Computed values

Compound; Symmetry; Method; Bulk modulus [GPa]
Sr4HfN4; P-1; DFT (r2SCAN); 76